Computed values

With HSE06 hybrid DFT, we obtain for Ge replacing Zr adjacent to Ge replacing Zr in m-zirconium dioxide (charge +1, spin 1/2, about Ci symmetry, nucleus: Zr with 7 O at 2.04 to 2.29 Å, 4.81 Å from the atom with the most spin, mean of 2 alike) (remark: the isotropic part is numerically unsure by about 3 MHz; the isotropic part lacks core polarization) a ⁹¹Zr Fermi contact term A_iso of 0.64 MHz.